Calculated properties

When an isolated pair of neutral Hg atoms (lowest electronic state found, classical scattering by the repulsive part of the potential, by centre-of-mass energy) is calculated with scalar-relativistic ωB97M-V (remark: not checked against measurements), the momentum transfer cross-section σ_mt at a collision energy of 100 eV is 6.30 Å², the momentum transfer cross-section σ_mt at a collision energy of 300 eV is 4.14 Å², the momentum transfer cross-section σ_mt at a collision energy of 1000 eV is 2.42 Å² and the momentum transfer cross-section σ_mt at a collision energy of 3000 eV is 1.40 Å².

When an isolated pair of neutral O and Fe atoms (lowest electronic state found, classical scattering by the repulsive part of the potential, by centre-of-mass energy) is calculated with scalar-relativistic LDA (remark: not checked against measurements), the momentum transfer cross-section σ_mt at a collision energy of 100 eV is 1.90 Å², the momentum transfer cross-section σ_mt at a collision energy of 300 eV is 1.14 Å², the momentum transfer cross-section σ_mt at a collision energy of 1000 eV is 0.582 Å² and the momentum transfer cross-section σ_mt at a collision energy of 3000 eV is 0.251 Å².

When an isolated system of one neutral molybdenum atom and one neutral ruthenium atom (lowest electronic state found, classical scattering by the repulsive part of the potential, by centre-of-mass energy) is calculated with scalar-relativistic ωB97M-V (remark: not checked against measurements), the momentum transfer cross-section σ_mt at a collision energy of 100 eV is 4.38 Å², the momentum transfer cross-section σ_mt at a collision energy of 300 eV is 2.97 Å², the momentum transfer cross-section σ_mt at a collision energy of 1000 eV is 1.76 Å² and the momentum transfer cross-section σ_mt at a collision energy of 3000 eV is 0.942 Å².

When an isolated pair of neutral Ga and Ru atoms (lowest electronic state found, classical scattering by the repulsive part of the potential, by centre-of-mass energy) is calculated with scalar-relativistic PBE0 (remark: not checked against measurements), the momentum transfer cross-section σ_mt at a collision energy of 100 eV is 4.23 Å², the momentum transfer cross-section σ_mt at a collision energy of 300 eV is 2.66 Å², the momentum transfer cross-section σ_mt at a collision energy of 1000 eV is 1.45 Å² and the momentum transfer cross-section σ_mt at a collision energy of 3000 eV is 0.790 Å².

We ran scalar-relativistic ωB97M-V on an isolated pair of neutral Zn and Tc atoms (lowest electronic state found, classical scattering by the repulsive part of the potential, by centre-of-mass energy) (remark: not checked against measurements) and found that its momentum transfer cross-section σ_mt at a collision energy of 100 eV is 4.13 Å², its momentum transfer cross-section σ_mt at a collision energy of 300 eV is 2.56 Å², its momentum transfer cross-section σ_mt at a collision energy of 1000 eV is 1.41 Å² and its momentum transfer cross-section σ_mt at a collision energy of 3000 eV is 0.771 Å².

When an isolated system of one neutral gallium atom and one neutral mercury atom (lowest electronic state found, classical scattering by the repulsive part of the potential, by centre-of-mass energy) is calculated with scalar-relativistic ωB97M-V (remark: not checked against measurements), the momentum transfer cross-section σ_mt at a collision energy of 100 eV is 4.83 Å², the momentum transfer cross-section σ_mt at a collision energy of 300 eV is 3.13 Å², the momentum transfer cross-section σ_mt at a collision energy of 1000 eV is 1.75 Å² and the momentum transfer cross-section σ_mt at a collision energy of 3000 eV is 0.972 Å².

When an isolated system of one neutral zinc atom and one neutral xenon atom (lowest electronic state found, classical scattering by the repulsive part of the potential, by centre-of-mass energy) is calculated with scalar-relativistic CCSD(T) (remark: not checked against measurements), the momentum transfer cross-section σ_mt at a collision energy of 100 eV is 4.67 Å², the momentum transfer cross-section σ_mt at a collision energy of 300 eV is 2.92 Å², the momentum transfer cross-section σ_mt at a collision energy of 1000 eV is 1.64 Å² and the momentum transfer cross-section σ_mt at a collision energy of 3000 eV is 0.857 Å².

When an isolated system of one neutral palladium atom and one neutral thallium atom (lowest electronic state found, classical scattering by the repulsive part of the potential, by centre-of-mass energy) is calculated with scalar-relativistic MP2 (remark: not checked against measurements), the momentum transfer cross-section σ_mt at a collision energy of 100 eV is 5.71 Å² and the momentum transfer cross-section σ_mt at a collision energy of 300 eV is 3.75 Å².

When an isolated system of one neutral nitrogen atom and one neutral arsenic atom (lowest electronic state found, classical scattering by the repulsive part of the potential, by centre-of-mass energy) is calculated with scalar-relativistic ωB97M-V (remark: not checked against measurements), the momentum transfer cross-section σ_mt at a collision energy of 100 eV is 2.40 Å², the momentum transfer cross-section σ_mt at a collision energy of 300 eV is 1.36 Å², the momentum transfer cross-section σ_mt at a collision energy of 1000 eV is 0.629 Å² and the momentum transfer cross-section σ_mt at a collision energy of 3000 eV is 0.275 Å².

We ran scalar-relativistic ωB97M-V on an isolated system of one neutral lithium atom and one neutral rhenium atom (lowest electronic state found, classical scattering by the repulsive part of the potential, by centre-of-mass energy) (remark: not checked against measurements) and found that its momentum transfer cross-section σ_mt at a collision energy of 100 eV is 2.09 Å², its momentum transfer cross-section σ_mt at a collision energy of 300 eV is 1.14 Å², its momentum transfer cross-section σ_mt at a collision energy of 1000 eV is 0.520 Å² and its momentum transfer cross-section σ_mt at a collision energy of 3000 eV is 0.220 Å².

We ran scalar-relativistic LDA on an isolated pair of neutral Co and Ru atoms (lowest electronic state found, classical scattering by the repulsive part of the potential, by centre-of-mass energy) (remark: not checked against measurements) and found that its momentum transfer cross-section σ_mt at a collision energy of 100 eV is 3.59 Å², its momentum transfer cross-section σ_mt at a collision energy of 300 eV is 2.36 Å², its momentum transfer cross-section σ_mt at a collision energy of 1000 eV is 1.36 Å² and its momentum transfer cross-section σ_mt at a collision energy of 3000 eV is 0.739 Å².

We ran scalar-relativistic MP2 on an isolated system of one neutral rubidium atom and one neutral niobium atom (lowest electronic state found, classical scattering by the repulsive part of the potential, by centre-of-mass energy) (remark: not checked against measurements; less sure, as one determinant describes the pair poorly) and found that its momentum transfer cross-section σ_mt at a collision energy of 100 eV is 4.97 Å², its momentum transfer cross-section σ_mt at a collision energy of 300 eV is 3.09 Å², its momentum transfer cross-section σ_mt at a collision energy of 1000 eV is 1.63 Å² and its momentum transfer cross-section σ_mt at a collision energy of 3000 eV is 0.846 Å².